Simulation summary

Crystal, Case, Method, Remark, Result
reaction Rh(acac)(cod)(g) + SiH₂Cl₂(g) → Rh(SiHCl₂)(cod)(g) + Hacac(g), "Hacac: acetylacetone (enol), acac: acetylacetonate, cod: 1,5-cyclooctadiene", PW6B95-D3(BJ)//ωB97X-D3(BJ), not checked against measurements, "TS enthalpy at 298 K relative to separated reactants (singlet pathway, step 2 of 2) 69.5 kJ/mol"
gas-phase ligand exchange via proton transfer HfI₄ + (CH₃)₂NNH₂ → Hf(CH₃N(CH₃)NH)I3 + HI, -, PW6B95-D3(BJ)//ωB97X-D3(BJ), the same calculation in ωB97M-V missed its lab check on activation energies, "TS enthalpy at 298 K relative to separated reactants (singlet pathway, step 1 of 2) 4.1 kJ/mol"
gas-phase ligand exchange NiCp(NO) + Al(CH3)3 → Ni(CH3)(NO) + Al(CH3)2Cp, -, PBE0-D3(BJ)//ωB97X-D3(BJ), not checked against measurements; spin-contaminated, "TS enthalpy at 298 K relative to separated reactants (singlet pathway, step 1 of 2) -0.3 kJ/mol"
the gas-phase protolysis Ta(OH)2I3 + H2O → Ta(OH)3I2 + HI, -, PBE0-D3(BJ)//ωB97X-D3(BJ), the same calculation in ωB97M-V missed its lab check on activation energies, "TS enthalpy at 298 K relative to separated reactants (singlet pathway, step 1 of 2) -13.6 kJ/mol"
the gas-phase protolysis Rh(CH2CHCH2)(CO)2 + PH3 → Rh(PH2)(CO)2 + CH3CHCH2, -, PW6B95-D3(BJ)//ωB97X-D3(BJ), the same calculation in ωB97M-V missed its lab check on activation energies, "TS enthalpy at 298 K relative to separated reactants (singlet pathway, step 1 of 2) 51.4 kJ/mol"
gas-phase ligand-exchange reaction Pt(CH₂CHCH₂)₂ + SiCl(CH₃)₃ → Pt(CH₂CHCH₂)Cl + Si(CH₂CHCH₂)(CH₃)₃, -, ωB97M-V//ωB97X-D3(BJ), "not checked against measurements; part of the path wasn't followed, so the barrier may be higher", "TS enthalpy at 298 K relative to separated reactants (singlet pathway, step 2 of 2) 114.0 kJ/mol"
"gas-phase addition MoO₂(acac)2 + NH₃ -> Mo(NH₂O)(acac)2(OH), where acac is acetylacetonate", acac: acetylacetonate, PBE0-D3(BJ)//ωB97X-D3(BJ), "not checked against measurements; DFT didn't confirm the whole path; part of the path wasn't followed, so the barrier may be higher", "TS enthalpy at 298 K relative to separated reactants (singlet pathway, step 1 of 2) 235.8 kJ/mol"
gas-phase ligand-exchange reaction Cu(acac)2 + SiCl₄ → Cu(acac)Cl + SiCl₃OC(CH₃)(CHC(CH₃)(O)), acac: acetylacetonate, ωB97M-V//ωB97X-D3(BJ), not checked against measurements, "doublet-path TS enthalpy at 298 K, elementary step 2 of 2, from separated reactants 16.7 kJ/mol"
gas-phase ligand exchange Ru(acac)2(CO)2 + Al(CH3)2Cl → Ru(acac)Cl(CO)2 + Al(acac)(CH3)2, acac: acetylacetonate, ωB97M-V//ωB97X-D3(BJ) (ωB97X-V for some structures), not checked against measurements, "TS enthalpy at 298 K relative to separated reactants (singlet pathway, step 1 of 2) -44.6 kJ/mol"
gas-phase ligand-exchange reaction SnCl₂ + Al(C₂H₅)₃ → Sn(C₂H₅)Cl + Al(C₂H₅)₂Cl, -, PBE0-D3(BJ)//ωB97X-D3(BJ), not checked against measurements, "TS enthalpy at 298 K relative to separated reactants (singlet pathway, step 2 of 2) -72.4 kJ/mol"
ligand exchange Ir(acac)(COD) + BCl₃ → Ir(COD)Cl + BCl₂OC(CH₃)(CHC(CH₃)(O)) in the gas phase, "acac: acetylacetonate, cod: 1,5-cyclooctadiene", PBE0-D3(BJ)//ωB97X-D3(BJ), not checked against measurements, "TS enthalpy at 298 K relative to separated reactants (singlet pathway, step 2 of 2) -31.5 kJ/mol"
gas-phase ligand-exchange reaction Pt(CH₂CHCH₂)₂ + Si₂H₆ → PtH(CH₂CHCH₂) + CH₂CHCH₂SiH₂SiH₃, -, ωB97M-V//ωB97X-D3(BJ), not checked against measurements; a lower saddle may exist, "TS enthalpy at 298 K relative to separated reactants (singlet pathway, step 1 of 2) 18.3 kJ/mol"
oxygen-transfer redox reaction Ir(CH₂CHCH₂)(CO)₃(g) + N₂O(g) → IrO(CH₂CHCH₂)(CO)₃(g) + N₂(g), -, PW6B95-D3(BJ)//ωB97X-D3(BJ), the same calculation in ωB97M-V missed its lab check on activation energies; a far lower saddle may exist, "TS enthalpy at 298 K relative to separated reactants (singlet pathway, step 2 of 2) 4.2 kJ/mol"
gas-phase ligand-exchange reaction PtH(CH₃)(CO)₂ + SiH₄ → PtH₂(CO)₂ + SiH₃CH₃, -, PBE0-D3(BJ)//ωB97X-D3(BJ), not checked against measurements; DFT didn't confirm the whole path, "TS enthalpy at 298 K relative to separated reactants (singlet pathway, step 1 of 2) 59.6 kJ/mol"
gas-phase ligand exchange Ta(N(CH3)2)5 + AlH(CH3)2 → TaH(N(CH3)2)4 + Al(N(CH3)2)(CH3)2, -, ωB97M-V//ωB97X-D3(BJ), not checked against measurements, "TS enthalpy at 298 K relative to separated reactants (singlet pathway, step 2 of 2) -128.6 kJ/mol"
gas-phase ligand exchange Rh(C2H4)2(acac) + SiH3N(CH3)2 → Rh(N(CH3)2)(C2H4)2 + SiH3OC(CH3)(CHC(CH3)(O)), acac: acetylacetonate, PW6B95-D3(BJ)//ωB97X-D3(BJ), not checked against measurements, "TS enthalpy at 298 K relative to separated reactants (singlet pathway, step 1 of 2) 50.6 kJ/mol"